| compound | symmetry | case | theory | remark | result |
|---|---|---|---|---|---|
| IrSi | Pnma | Br trapped at a vacancy of Si | RPBE on rescaled r²SCAN geometries | not checked against measurements; the lowest interstitial has a host atom off its site, which may take a high barrier to reach; the small cell strains the interstitial, raising its energy | log₁₀ c_v for 50% Br trapping at 100 °C (c_v in vacancies per host atom) -64.6; log₁₀ c_v for 50% Br trapping at 400 °C (c_v in vacancies per host atom) -35.7; log₁₀ c_v for 50% Br trapping at 800 °C (c_v in vacancies per host atom) -22.3 |
| amorphous indium-zinc oxide (5:1 In:Zn) | - | O atom (bonded to 4 In; 3.57 Å from the defect) at interstitial H (charge +1; as a hydroxyl; nearest metals In at 2.6 Å, In at 2.8 Å, In at 2.9 Å, In at 2.9 Å and In at 3.1 Å) | HSE06 on r²SCAN geometries | such values missed their lab check; a learned potential made the glass; the sign means little, as η is near 1 | C_Q (e²qQ/h) of ¹⁷O -2.31 MHz |
| I-covered TiN(100) at a coverage of 8.4 I atoms/nm², starting from the clean surface | - | reaction I(g) → I(surface), in-plane supercell area: 0.71 nm2 | rev-vdW-DF2//r²SCAN+rVV10 | not checked against measurements | integral reaction energy at this coverage, averaged from zero coverage -2.32 eV |
| amorphous indium-zinc oxide (2:1 In:Zn) | - | O vacancy with one H 2.6 Å away (charge 0; as H on metal; the missing O was bonded to 3 In and 1 Zn; the metals nearest to the vacant site are In at 1.8 Å, Zn at 1.9 Å, In at 2.2 Å, In at 2.7 Å and In at 3.4 Å) | LAK on r²SCAN geometries | not checked against measurements; a learned potential made the glass; the structure isn't a minimum in HSE06; it may ionize in a larger cell; this form is never the stable one in HSE06 | root-mean-square width of the entire electron spin resonance spectrum arising from indium, gallium and hydrogen hyperfine interactions 189.1 mT; standard deviation of the full EPR spectrum due to In, Ga and H hyperfine splittings excluding the largest-contributing nucleus 14.9 mT; spin participation number divided by the number of atoms in the cell (N ≈ 170) 0.053 |
| tetragonal STO | I4/mcm, No. 140 | complex of interstitial H and Al on the Ti site, q = 0 | DFT (r2SCAN) | such values missed their lab check, which had only other elements | initial-state Sr 3d core-level binding-energy shift relative to the perfect crystal, averaged over 2 atoms 2.8 Å from the defect center -0.02 eV; initial-state Ti 2p core-level binding energy shift relative to the pristine crystal for an atom 3.2 Å from the defect center -0.17 eV; initial-state Sr 3d core-level binding energy shift relative to the pristine crystal for an atom 4.2 Å from the defect center -0.03 eV |
| aqueous cleavage of the Si-Si bond of SiF3-SiH2BH3⁻ (a cluster model of boron-doped silicon) by F⁻ | - | associative pathway, 3 additional explicit waters, etchant concentration 1 mol/L | PBE0-D3(BJ)/SMD//B3LYP-D4 | this method missed its lab check; the change with temperature is unreliable; continuum solvation is poor at so high a charge; a lower path may exist | lg(k/s⁻¹) per bond from Eyring theory at 80 °C and c(etchant) = 1 mol/L -8.3 |
| polar orthorhombic (Pca21) Hf0.5Zr0.5O2 with La on 9.38% of the cation sites and V on 9.38% of the cation sites | - | stress-free, one quasi-random Hf13Zr13La3V3O64 cell | r²SCAN+rVV10 | not checked against measurements; the polar phase is strongly distorted; uncertain, as one strain is very soft | Hill-averaged bulk modulus 141 GPa; shear modulus (Voigt–Reuss–Hill average) 59 GPa |
| non-crystalline GeO2 | - | reaction Ge-O + NH3 → Ge-NH2 + H-O of one molecule with one Ge-O bond, reaction product at one 1.75 Å bond chosen for a low-energy saddle point, where the attacked Ge had 4 O neighbours and the leaving O had 2 Ge, its other bond lying at 160° to this one | r²SCAN+rVV10 | a learned potential made the glass; the product is barely a minimum | Bader charge on the attacked Ge atom 2.42 e; q_Bader(leaving O) -1.31 e; partial charge (Bader) on the molecule's N -1.35 e; net Bader charge on the transferring H 0.63 e |
| HfZrO4 | Pc | La on Hf's site next to Y on Hf's site, polar orthorhombic phase, Hf and Zr in alternate (001) planes, charge -1, spin 1/2, about C1 symmetry, nucleus: La with 8 O at 2.29 to 2.98 Å, part of the defect, 2.29 Å from the atom with the most spin | hybrid DFT (HSE06) | this charge is never the stable one; the isotropic part lacks core polarization | eigenvalue of the ¹³⁹La hyperfine interaction tensor with the smallest absolute value 80.6 MHz; middle eigenvalue of the ¹³⁹La hyperfine interaction tensor (ordered by absolute value) 81.4 MHz; largest-magnitude principal value of the HFC tensor A(¹³⁹La) 239 MHz |
| post-reaction complex for the gas-phase ligand metathesis Ti(CH3)3I + Al(CH3)3 → Ti(CH3)4 + Al(CH3)2I | - | singlet spin state | r²SCAN-D4//ωB97X-D3(BJ) | not checked against measurements | ΔH(298 K) relative to separated reactants -18.6 kJ mol⁻¹ |
| amorphous indium-zinc oxide (1:1 In:Zn) | - | In atom (bonded to 6 O; 2.70 Å from the defect) at interstitial H (charge +1; as a hydroxyl; nearest metals In at 2.4 Å, Zn at 2.4 Å, In at 2.7 Å, Zn at 2.7 Å and In at 2.7 Å) | DFT (r2SCAN) | not checked against measurements; a learned potential made the glass; without the cell's charged background, about 0.2 eV higher per unit of positive charge; with the core hole its sign may differ | initial-state In 1s core-level binding energy shift relative to the In average in the defect-free film -0.12 eV; initial-state indium 1s core-electron binding energy minus that of the same atom without the defect 0.26 eV |
| gas-phase ligand exchange between Ni(CH2CHCH2)2 and SiCl(CH3)3 to form Ni(CH2CHCH2)Cl and Si(CH2CHCH2)(CH3)3 | - | - | r²SCAN-D4//ωB97X-D3(BJ) | not checked against measurements | ΔH‡(298 K) relative to separated reactants on the singlet surface 101.2 kJ mol⁻¹ |